DFT results

A scandium dopant on a niobium site (Sc_Nb) in cubic Laves phase NbCr2 (1 in 8) was studied in GGA-PBEsol, where its density of states within about 0.4 eV of the Fermi energy equals 0.965 states/eV per atom.
Within optPBE-vdW, a neutral native nitrogen interstitial (N_i) in ZrWN [P4/nmm, no. 129] (24-atom cell) is found to have a density of states within about 0.4 eV of the Fermi energy of 0.704 states/eV per atom.
Within r2SCAN meta-GGA, a neutral manganese-on-gallium antisite defect (Mn_Ga) in MnGaAl [P4_2/mmc, no. 131] (24-atom cell) is found to have a density of states within about 0.4 eV of the Fermi energy of 0.497 states/eV per atom, a spin polarisation in the vicinity of the Fermi level of -26.72 %, a total magnetic moment per cell of 20 μ_B and a highest spin magnetic moment among all atomic sites of 3.705 μ_B.
A nickel dopant on a copper site (Ni_Cu) in La4CuZn [P4/mmm, no. 123] (1 in 4) was studied in vdW-DF-cx, where its density of states within about 0.4 eV of the Fermi energy equals 1.335 states/eV per atom.
Within r2SCAN meta-GGA, a neutral missing cobalt atom (v_Co) (site 1 of 2) in IrCo6Pt [P-6m2, no. 187] (24-atom cell) is found to have a density of states within about 0.4 eV of the Fermi energy of 0.803 states/eV per atom, a spin polarisation in the vicinity of the Fermi level of -58.80 %, a total magnetic moment per cell of 36.17 μ_B and a highest spin magnetic moment among all atomic sites of 2.099 μ_B.
A neutral missing silicon atom (v_Si) in HfPt2Si2 [I4/mmm, no. 139] (25-atom cell) was studied in TPSS, where its density of states within about 0.4 eV of the Fermi energy equals 0.498 states/eV per atom.
A neutral Ga vacancy (site 1 of 3) in Y2IrNi3Ga4 [P-4m2] (30-atom cell) was studied in HSE06 hybrid DFT, where its density of states within about 0.4 eV of the Fermi energy equals 0.416 states/eV per atom.
Within r2SCAN meta-GGA, a neutral missing gold atom (v_Au) (site 1 of 4) in Au7Sb3 [P-1, no. 2] (30-atom cell) is found to have a density of states within about 0.4 eV of the Fermi energy of 0.366 states/eV per atom.